Simulation summary

Q: What does HSE06 give for Be on B's site next to C on N's site in BN (F-43m) (charge -1, spin 1/2, about C3v symmetry, nucleus: B with 4 N at 1.56 to 1.57 Å, 2.85 Å from the atom with the most spin, mean of 3 alike) (remark: in a test radical the isotropic part was over 25% off the all-electron value)?
A: The smallest-magnitude principal value of the ¹¹B hyperfine tensor is 0.01 MHz, the middle ¹¹B hyperfine tensor eigenvalue (ordered by magnitude) is -2.19 MHz, the boron-11 HFC principal value (largest in magnitude) is -2.76 MHz and the core spin-polarisation contribution to the ¹¹B Fermi contact term is 0.22 MHz.

Task: estimate the HSE06 result for a boron atom occupying a gallium lattice site paired with an iron atom occupying a gallium lattice site in wurtzite GaN (P63mc, #186) (charge +1, spin 3, about C1 symmetry, nucleus: B with 3 N at 1.52 to 1.53 Å, part of the defect, 3.16 Å from the atom with the most spin) (remark: a state with opposed spins is lower; not HSE06's ground state; in a test radical the isotropic part was over 25% off the all-electron value).
Answer: smallest-magnitude principal value of the ¹¹B hyperfine tensor 0.33 MHz, middle ¹¹B hyperfine tensor eigenvalue (ordered by magnitude) 0.72 MHz, boron-11 HFC principal value (largest in magnitude) 2.35 MHz and core spin-polarisation contribution to the ¹¹B Fermi contact term 0.03 MHz